Calculated properties

Formula, Symmetry, System, Theory, Theoretical bandgap energy [eV], experiment
Cl2 H1 K3, P-3m1, -, HSE06 hybrid DFT, 4.66, -
Mg3Sc, P63/mmc, -, vdW-DF-cx, 0.00, -
F2 Lu2 O1 Se1, R-3m, (11-20) plane strained biaxially by -2%, HSE06 hybrid DFT, 3.91, -
B2 N1 P1, Pmn2_1, external pressure of 3 GPa, HSE06 hybrid DFT, 1.23, -
Li1 Sc1 Te2, P3m1, -, HSE06 hybrid DFT, 1.54, -
Co1 Ni1 Ta4, I422, "uniaxially strained by +1.5% along [001], zero transverse strain", HSE06 hybrid DFT, 0.00, -
In1 Ta2, I4/mmm, lattice parameters set to V2In values, r2SCAN meta-GGA, 0.00, -
Al2 Cu1 Y1 Zn1, I4mm, -, HSE12s, 0.00, -
Hf1 K2 Li2 Te4, C222, -, WC, 1.68, -
A15 V3Ir, Pm-3n, +2.4% biaxial strain in the (111) plane, HSE06 hybrid DFT, 0.00, "unstrained V3Ir (A15, Pm-3n): band gap = 0 eV (a metal, no gap)"
Al3 Cu2 Mo3, P3m1, -, HSE06 hybrid DFT, 0.00, -
N2 Sc1 Y1, Pmm2, -, HISS, 1.49, -